DFT results

According to r²SCAN+rVV10, the band of the wag of NH2 bonded to Hf and Si (one mode per cell) at the reacting site after the step N-Hf(NH2)(NEtMe)2* + NH3 → N-Hf(NH2)2(NEtMe)* + HNEtMe (earlier: Hf(NEtMe)4 binds at N-H and loses NEtMe as HNEtMe, then NH3 replaces the grafted group's NEtMe with NH2, releasing HNEtMe) on β-Si3N4(0001) covered with NH2 (6.0 nm⁻²) and NH (6.0 nm⁻²) (A_cell = 1.5 nm²) (remark: not checked against measurements; the product may have lower forms) has a surface-normal component of the infrared intensity per cell of 46 km/mol.
According to rev-vdW-DF2, the band of the Si-H stretch of SiH bonded to three Si (4 modes per cell) at the reacting site after the step SnCl4(g) → SnCl3* + Cl* (at two bonded surface atoms (bare Si and bare Si)) on otherwise H-covered Si(110) (1.3 nm² cell) (remark: not checked against measurements; the product may have lower forms) has a surface-normal component of the infrared intensity per cell of 11 km/mol.
According to PBEsol, the band of the rock of CH3 bonded to O (6 modes per cell) at the reacting site before the step O-Hf(OMe)3* + H2O → O-Hf(OH)(OMe)2* + MeOH (earlier: Hf(OMe)4 monomer binds at O-H and loses OMe as MeOH) on α-cristobalite SiO2(101) with 4.9 single silanols per nm² (1.6 nm² cell) (remark: not checked against measurements; rough, from few k-points) has an IIR per cell (in-plane, x + y) of 66 km/mol.
At the rev-vdW-DF2 level, the band of the O-H stretch of OH bonded to two Hf and Mo (one mode per cell) at the reacting site before the step O-H* + O-MoO2Cl* → (O)2MoO2* + HCl (earlier: MoO2Cl2 binds at O-H and loses Cl as HCl) on hydroxylated m-HfO2(001) surface at a bridging OH coverage of 7.6 nm⁻² (A_cell = 1.1 nm²) (remark: not checked against measurements) shows a surface-normal component of the infrared intensity per cell of 5.4 km/mol.
According to PBEsol, the band of the Ga-O stretch of OH bonded to Ga (the lower in wavenumber of 2 such; one mode per cell) at the reacting site before the step O-H* + O-AlMe2* → (O)2AlMe* + CH4 (earlier: AlMe3 monomer binds at O-H and loses Me as CH4) on amorphous InGaZnO4 with 6.9 OH per nm² (1.2 nm² cell) (remark: not checked against measurements; one small patch, and a learned potential made the glass) has a surface-normal component of the infrared intensity per cell of 3.4 km/mol.
At the r²SCAN+rVV10 level, the band of the symmetric C-H stretch of CH3 bonded to Pt (3 modes per cell) at the reacting site after the step Pt(MeCp)Me3 → C9H15Pt* + H* (Pt(MeCp)Me3 dissociates at a C-H bond of the ring's methyl) on Ru(0001), with a quarter layer of O in hcp hollows (2×2) (1.0 nm² cell) (remark: not checked against measurements; the product may have lower forms) shows a surface-normal component of the infrared intensity per cell of 31 km/mol.